First-principles data

With PBEsol, we obtain for NaBTiO4 (space group I-4) an atomic volume of 12.7 Å^3/atom. Calculations on a BiCsF6Hg(11-20) slab (space group P312, #149) (6.2 Å film) with r2SCAN yield an ionisation energy of 7.49 eV. With PBEsol, we obtain for ordered LaSe0.75S0.25 (space group Pm-3m, #221) an enthalpy of formation of -2.07 eV/atom. Calculations on Br4Cs2I2Ta (space group I4/mmm, #139) with r2SCAN yield an enthalpy of formation of -1.52 eV/atom. With PBEsol, we obtain for a Co3Cr(111) slab (space group Pm-3m, #221) (4.0 Å film) (remark: doubtful) a theoretical band-gap energy of 0.00 eV. With PBEsol, we obtain for WSe3O12 (space group R-3) an atomic volume of 10.3 Å^3/atom. With PBEsol+DMFT, we obtain for Co6Fe2Sc3Zr5 (space group C2, #5) a largest screened d-shell local moment in the paramagnetic phase of 0.510 μ_B, a largest instantaneous d-shell magnetic moment of 1.737 μ_B and a quasiparticle mass renormalisation of 1.742. Calculations on a magnesium dopant on a calcium site in Au4Ca3Y (space group Im-3m, #229) (1 in 12) with PBEsol yield a N(E) within ~0.4 eV of E_F of 0.607 states/eV per atom. Calculations on a zinc dopant on a scandium site in PdScY (space group P31m, #157) (1 in 9) with r2SCAN yield a N(E) within ~0.4 eV of E_F of 0.940 states/eV per atom. Calculations on S substituting for Cl (1-fold site) in Rb2PdHg2Cl8 (space group C2/m) (1 in 16) with PBEsol yield a total magnetization of the cell of 1 μ_B and a largest single-site spin moment (m_max) of 0.336 μ_B. With r²SCAN+D3(BJ), we obtain for P substituting for Se (site 2 of 6) in HfPt3Se6Te2 (space group P3m1) (1 in 18) a unit-cell parameter a of 3.810 angstrom, a c of 22.01 angstrom, an average bond length at the dopant site (3 nearest neighbors) of 2.410 angstrom and a relative change in volume per atom of -1.239 %. With PBEsol, we obtain for a chromium dopant on a manganese site in manganese tungsten oxide (MnWO4) (space group P-1, #2) (1 in 6) a N(E) within ~0.4 eV of E_F of 0.249 states/eV per atom, a DOS spin polarization near E_F of 13.95 %, a total magnetization of the cell of 1.688 μ_B and a largest single-site spin moment (m_max) of 3.898 μ_B. With LAK, we obtain for a palladium dopant on a germanium site in Cr3Ge (space group Pm-3n, #223) (12.5% Pd) a N(E) within ~0.4 eV of E_F of 0.770 states/eV per atom. Calculations on Sb2VZr6 (space group P31m, #157) with HSE06 yield a N(E) within ~0.4 eV of E_F of 0.618 states/eV per atom. Calculations on HfPtS3Se (space group Pm) with GLLB-SC yield a directional harmonic mean hole mass ⟨1/m_h*⟩⁻¹ of 0.920 mₑ. Calculations on L12 MnNi3 with r2SCAN yield a compression modulus of 186 GPa. With BEEF-vdW, we obtain for a Bi2HfP2Ti3(11-20) slab (space group P3m1, #156) (3.7 Å film) an electron work function of 4.69 eV. Calculations on Ba substituting for La in La2PdCu3As4 (space group P-4m2) (1 in 8) with PBEsol yield a N(E) within ~0.4 eV of E_F of 0.330 states/eV per atom. With SevenNet-l3i5 (machine-learned potential), we obtain for a CePd2Si2(100) slab (space group I4/mmm, #139) (8.3 Å film) a surface energy per unit area of 1.21 J m⁻². With vdW-DF3-opt1, we obtain for a selenium dopant on a phosphorus site in AsGa6N3P2 (space group C222, #21) (1 in 4) an energy of substitution of 0.51 eV. With HSE06, we obtain for a strontium dopant on a potassium site (site 2 of 2) in Cl6CsInK2 (space group R3, #146) (1 in 6) a theoretical largest E_g near the Fermi energy of 2.741 eV, a theoretical occupied-unoccupied gap of 1.345 eV, a total magnetization of the cell of 1 μ_B and a largest single-site spin moment (m_max) of 0.362 μ_B. With MS-PBEl, we obtain for a neutral Cu vacancy (4-fold site) in Cu4GaP10 (space group R3m) (30-atom cell) a N(E) within ~0.4 eV of E_F of 0.427 states/eV per atom. Calculations on a two-dimensional structure of silver(I) tricyanomethanide (AgC4N3) (space group Ima2, #46) (2 layers) with HSE06+D3(BJ) yield a theoretical direct gap E_g,dir of 4.542 eV and a directional harmonic mean hole mass ⟨1/m_h*⟩⁻¹ of 4.264 mₑ. Calculations on an Ag6LaSr2(10-10) slab (space group P6/mmm, #191) (21.3 Å film) with r2SCAN (remark: doubtful) yield a N(E) within ~0.2 eV of E_F of 0.499 states/eV per atom. With r2SCAN, we obtain for GeSi7Sn4 (space group Cm, #8) a unit-cell parameter a of 18.01 angstrom, a b-axis lattice constant of 4.103 angstrom and a c of 8.270 angstrom. Calculations on a nitrogen dopant on a carbon site (site 7 of 8) in C8Si7Ta (space group R3m, #160) (3.12% N) with r²SCAN+SOC yield a N(E) within ~0.4 eV of E_F of 0.105 states/eV per atom. Calculations on MgPd8 (space group I4/mmm, #139) with EAM (force field) yield a compression modulus of 162 GPa. Calculations on a CuHfPdSi2(100) slab (space group I-4m2, #119) (3.8 Å film) with HSE12s yield a theoretical band-gap energy of 0.00 eV. With HSE06+D3, we obtain for a two-dimensional structure of Se2Te (space group C2, #5) (1 layer) an electron affinity (EA) of 3.40 eV. Calculations on a neutral silicon vacancy (site 3 of 3) in Ca2Ni3Si4Zn (space group P-4m2, #115) (30-atom cell) with r2SCAN yield an average displacement of first-nearest-neighbor atoms away from the defect site of -0.025 angstrom and a maximum atomic displacement in the host lattice of 0.462 angstrom. Calculations on a film, in (0001) orientation, of BaSn3 (about 8 Å thick) with rVV10 yield a N(E) within ~0.2 eV of E_F of 0.696 states/eV per atom. Calculations on AuTa2W (space group Ama2, #40) with OFR2 yield a N(E) within ~0.4 eV of E_F of 1.066 states/eV per atom.